DFT (r2SCAN) predicts that Sr2HfSnO6 in P4/mmm (relaxed from P4mm) (remark: doubtful: it includes the strain energy of another functional's geometry) has an E_form of -3.04 eV per atom.
DFT-PBE predicts that CdZnNI in R3m has an E_form of 0.23 eV per atom.
DFT (LDA) gives TiMoS4 in P-6m2 an E_form of -1.24 eV per atom.
DFT-PBE gives NbRu in Cmmm (remark: doubtful: it includes the strain energy of another functional's geometry) an E_form of -0.07 eV per atom.
PET-OMat-S (machine-learned potential) predicts that ZrTa2W2C5 in Imm2 has an E_form of -0.36 eV per atom.
DFT (r2SCAN) predicts that Cs6O2BrI in P4/mmm (remark: doubtful: it includes the strain energy of another functional's geometry) has an E_form of -1.46 eV per atom.
DFT (LDA) gives ZrSi3Ge4 in P3m1 (remark: doubtful: it includes the strain energy of another functional's geometry) an E_form of 0.18 eV per atom.
DFT-PBE gives GeSi2N4 in Pm (remark: doubtful: it includes the strain energy of another functional's geometry) an E_form of -0.76 eV per atom.
Experiment gives WSe2 (P63/mmc) a formation enthalpy of -0.6402 eV/atom (298 K). r²SCAN+rVV10 gives Td-tungsten diselenide (remark: doubtful: it includes the strain energy of another functional's geometry) an E_form of -0.50 eV per atom.
MACE-MPA-0 (machine-learned potential) gives Li2CdSiSe4 in I-4 an E_form of -0.84 eV per atom.
DFT-PBEsol gives NbNiAl2 in I-4m2 an E_form of -0.27 eV per atom.
In the lab, Pd2Si (P-62m) shows a formation enthalpy of -240.2 kJ/mol, or -0.8297 eV/atom. DFT-PBEsol gives palladium silicide (Pd2Si) in Fm-3m an E_form of -0.66 eV per atom.
DFT (r2SCAN) gives AgGa4 in Ccce an E_form of 0.09 eV per atom.
SevenNet-l3i5 (machine-learned potential) predicts that RuCoPtSi6 in Imm2 has an E_form of -0.47 eV per atom.
DFT-PBEsol gives FeNiGe2 in Pmc2_1 (remark: doubtful: it includes the strain energy of another functional's geometry) an E_form of -0.18 eV per atom.
MACE-MPA-0 (machine-learned potential) predicts that GaAlC in F-43m has an E_form of 0.83 eV per atom.
Experimentally, GeSb2Te4 (phase not stated) has a formation enthalpy of -92 kJ/mol. DFT (LDA) predicts that GST124 (GeSb2Te4) in I-4m2 (remark: doubtful: it includes the strain energy of another functional's geometry) has an E_form of 0.00 eV per atom.
DFT-PBEsol gives AgAu2Sn in R3m an E_form of -0.05 eV per atom.
PET-OMat-S (machine-learned potential) gives Cr2Nb3N5 in P-6m2 an E_form of -0.82 eV per atom.
DFT-PBE predicts that BVC2 in P6_3mc has an E_form of 0.38 eV per atom.
DFT-PBEsol gives Sr2CdMoS6 in I4/m an E_form of -1.01 eV per atom.
DFT-PBEsol gives RuIr2Si6 in P-3m1 an E_form of -0.48 eV per atom.
DFT (r2SCAN) predicts that MgZn2O3 in Cmc2_1 (remark: doubtful: it includes the strain energy of another functional's geometry) has an E_form of -2.08 eV per atom.
DFT-PBE predicts that PtNi2Cu4 in R3m has an E_form of -0.01 eV per atom.